DFT results

formula & space group & functional & remark & result \\
\hline
CaSnF6 & R-3 & DFT-r2SCAN & - & highest polar longitudinal frequency 637 cm-1 \\
triclinic Sc$_{2}$Te$_{5}$O$_{13}$ & P$\bar{1}$ & r2SCAN+rVV10 & - & highest phonon frequency 838 cm-1; highest longitudinal phonon frequency at gamma 838 cm-1; mean phonon frequency 343 cm-1; Debye temperature of the mean phonon frequency 658 K; widest phonon gap 29 cm-1; zero point energy 63.7 meV/atom \\
Ruddlesden-Popper Sr$_{2}$HfO$_{4}$ & I4/mmm & DFT-r2SCAN & - & electron Frohlich coupling 3.32; electron polaron binding 187 meV; hole Frohlich coupling 5.64; mean longitudinal polar phonon 53 meV \\
rhombohedral ordered CdSe$_{0.25}$S$_{0.75}$ & R3m & r2SCAN and r2SCAN+rVV10 & signs depend on the cell's orientation & electrons' part of the Pockels coefficient (r33) -2.73 pm/V; electrons' part of the Pockels coefficient (r22) -1.79 pm/V; electrons' part of the Pockels coefficient (r13) 1.09 pm/V; electrons' part of the Pockels coefficient (r51) 1.10 pm/V \\